Simulation summary

Q: What does r²SCAN + SOC give for H6Sr2Zn (space group P-3m1, trigonal)?
A: The spin-splitting energy ΔE (VB) is 0.00 meV, the α (VB spin splitting) is 0.00 eV Å, the conduction band spin-splitting energy is 0.00 meV and the k-linear conduction-band spin-splitting coefficient is 0.00 eV Å.

Q: What does r²SCAN + SOC give for Bi2O6ScTl (space group R3, rhombohedral)?
A: The spin-splitting energy ΔE (VB) is 0.00 meV, the conduction band spin-splitting energy is 82 meV and the k-linear conduction-band spin-splitting coefficient is 0.50 eV Å.

Q: What does r²SCAN + SOC give for C12H16B2Mg (space group P21/c, monoclinic)?
A: The spin-splitting energy ΔE (VB) is 0.00 meV, the α (VB spin splitting) is 0.00 eV Å, the conduction band spin-splitting energy is 0.00 meV and the k-linear conduction-band spin-splitting coefficient is 0.00 eV Å.

Task: estimate the r²SCAN + SOC result for MgH2P2O6·4H2O (space group P-1).
Answer: spin-splitting energy ΔE (VB) 0.00 meV, α (VB spin splitting) 0.00 eV Å, conduction band spin-splitting energy 0.00 meV and k-linear conduction-band spin-splitting coefficient 0.00 eV Å

Task: estimate the r²SCAN + SOC result for F2OPd2 (space group P1, triclinic).
Answer: spin-splitting energy ΔE (VB) 36 meV and conduction band spin-splitting energy 33 meV

Q: What does r²SCAN + SOC give for K2N2Se (space group C2/c, monoclinic)?
A: The spin-splitting energy ΔE (VB) is 0.00 meV, the α (VB spin splitting) is 0.00 eV Å, the conduction band spin-splitting energy is 0.00 meV and the k-linear conduction-band spin-splitting coefficient is 0.00 eV Å.

Q: What does r²SCAN + SOC give for CsYZnTe2Se (space group Cmcm)?
A: The spin-splitting energy ΔE (VB) is 0.00 meV, the α (VB spin splitting) is 0.00 eV Å, the conduction band spin-splitting energy is 0.00 meV and the k-linear conduction-band spin-splitting coefficient is 0.00 eV Å.

Task: estimate the r²SCAN + SOC result for AcClH2O2 (space group P21/m, monoclinic).
Answer: spin-splitting energy ΔE (VB) 0.00 meV, α (VB spin splitting) 0.00 eV Å, conduction band spin-splitting energy 0.00 meV and k-linear conduction-band spin-splitting coefficient 0.00 eV Å

Task: estimate the r²SCAN + SOC result for BeO6V2 (space group C2/c, monoclinic).
Answer: spin-splitting energy ΔE (VB) 0.00 meV, α (VB spin splitting) 0.00 eV Å, conduction band spin-splitting energy 0.00 meV and k-linear conduction-band spin-splitting coefficient 0.00 eV Å

Task: estimate the r²SCAN + SOC result for AuCsI4O12 (space group P-1, triclinic).
Answer: spin-splitting energy ΔE (VB) 0.00 meV, α (VB spin splitting) 0.00 eV Å, conduction band spin-splitting energy 0.00 meV and k-linear conduction-band spin-splitting coefficient 0.00 eV Å

Q: What does r²SCAN + SOC give for Li6NaO6Sb (space group R-3m, rhombohedral)?
A: The spin-splitting energy ΔE (VB) is 0.00 meV, the α (VB spin splitting) is 0.00 eV Å, the conduction band spin-splitting energy is 0.00 meV and the k-linear conduction-band spin-splitting coefficient is 0.00 eV Å.

Task: estimate the r²SCAN + SOC result for Y2OI3 (space group C2/m).
Answer: spin-splitting energy ΔE (VB) 0.00 meV, α (VB spin splitting) 0.00 eV Å, conduction band spin-splitting energy 0.00 meV and k-linear conduction-band spin-splitting coefficient 0.00 eV Å

Task: estimate the r²SCAN + SOC result for AsCl2F6K3 (space group C2/m, monoclinic).
Answer: spin-splitting energy ΔE (VB) 0.00 meV, α (VB spin splitting) 0.00 eV Å, conduction band spin-splitting energy 0.00 meV and k-linear conduction-band spin-splitting coefficient 0.00 eV Å

Q: What does r²SCAN + SOC give for K2TaTe4Tl (space group I-4, tetragonal)?
A: The spin-splitting energy ΔE (VB) is 98 meV, the conduction band spin-splitting energy is 0.00 meV and the k-linear conduction-band spin-splitting coefficient is 0.14 eV Å.

Q: What does r²SCAN + SOC give for C14H18Cl3NO2S (space group P21, monoclinic)?
A: The spin-splitting energy ΔE (VB) is 0.00 meV and the conduction band spin-splitting energy is 1 meV.

Task: estimate the r²SCAN + SOC result for Cs2O4Te (space group Pnma, orthorhombic).
Answer: spin-splitting energy ΔE (VB) 0.00 meV, α (VB spin splitting) 0.00 eV Å, conduction band spin-splitting energy 0.00 meV and k-linear conduction-band spin-splitting coefficient 0.00 eV Å

Task: estimate the r²SCAN + SOC result for C24H18N4 (space group P-1, triclinic).
Answer: spin-splitting energy ΔE (VB) 0.00 meV, α (VB spin splitting) 0.00 eV Å, conduction band spin-splitting energy 0.00 meV and k-linear conduction-band spin-splitting coefficient 0.00 eV Å

Task: estimate the r²SCAN + SOC result for HSSeV (space group R3m, rhombohedral).
Answer: spin-splitting energy ΔE (VB) 31 meV and conduction band spin-splitting energy 14 meV

Q: What does r²SCAN + SOC give for CuInS4Y2 (space group Cmcm, orthorhombic)?
A: The spin-splitting energy ΔE (VB) is 0.00 meV, the α (VB spin splitting) is 0.00 eV Å, the conduction band spin-splitting energy is 0.00 meV and the k-linear conduction-band spin-splitting coefficient is 0.00 eV Å.

Q: What does r²SCAN + SOC give for C6H6N2O (space group P21/c)?
A: The spin-splitting energy ΔE (VB) is 0.00 meV, the α (VB spin splitting) is 0.00 eV Å, the conduction band spin-splitting energy is 0.00 meV and the k-linear conduction-band spin-splitting coefficient is 0.00 eV Å.

Q: What does r²SCAN + SOC give for C21H12OS2 (space group P2/c, monoclinic)?
A: The spin-splitting energy ΔE (VB) is 0.00 meV, the α (VB spin splitting) is 0.00 eV Å, the conduction band spin-splitting energy is 0.00 meV and the k-linear conduction-band spin-splitting coefficient is 0.00 eV Å.

Task: estimate the r²SCAN + SOC result for BaVOF5 (space group Pbcm).
Answer: spin-splitting energy ΔE (VB) 0.00 meV, α (VB spin splitting) 0.00 eV Å, conduction band spin-splitting energy 0.00 meV and k-linear conduction-band spin-splitting coefficient 0.00 eV Å

Q: What does r²SCAN + SOC give for Ba2ZrO4 (space group Pbam)?
A: The spin-splitting energy ΔE (VB) is 0.00 meV, the α (VB spin splitting) is 0.00 eV Å, the conduction band spin-splitting energy is 0.00 meV and the k-linear conduction-band spin-splitting coefficient is 0.00 eV Å.

Task: estimate the r²SCAN + SOC result for Ca5Ge3O11 (space group P-1, triclinic).
Answer: spin-splitting energy ΔE (VB) 0.00 meV, α (VB spin splitting) 0.00 eV Å, conduction band spin-splitting energy 0.00 meV and k-linear conduction-band spin-splitting coefficient 0.00 eV Å